Computed values

ωB97M-V//r2SCAN+rVV10 run on methyl-functionalized amorphous SiO2 representing SiOCH (Si-CH3 density 2.8 nm⁻², OH density 1.4 nm⁻²) after the surface reaction O-H* + MoF6 → O-MoF5* + HF, H2 adsorbed, A = 1.45 nm² per cell (remark: not checked against measurements; one patch of a glass that a learned potential made; the slab may have a lower form) finished: molecular adsorption energy (negative if bound) = -0.10 eV
optB88-vdW//r2SCAN+rVV10 run on pristine W(110), tetrakis(dimethylamido)hafnium adsorbed on a full inhibitor layer of CF3COOH (bound by CF3COOH → C2OF3* + O* + ½ H2; 3.4 per nm²), A = 1.48 nm² per cell (remark: not checked against measurements; the adsorbed precursor is ionized, so this holds only at about one per cell) finished: molecular adsorption energy (negative if bound) = -1.49 eV
r2SCAN+rVV10 run on β-Si3N4(0001) with 6.0 OH and 6.0 NH per nm², tetrakis(tert-butoxo)hafnium adsorbed, 1.50 nm² cell (remark: not checked against measurements; the slab has a lower form) finished: molecular adsorption energy (negative if bound) = -1.08 eV
rev-vdW-DF2//r2SCAN+rVV10 run on pristine Ru(0001), HfI4 adsorbed on a full inhibitor layer of ethanol (bound by EtOH → C2H5O* + ½ H2; 5.7 per nm²), less one molecule per cell,, A = 1.57 nm² per cell (remark: not checked against measurements; it binds more strongly between the inhibitors) finished: molecular adsorption energy (negative if bound) = -0.42 eV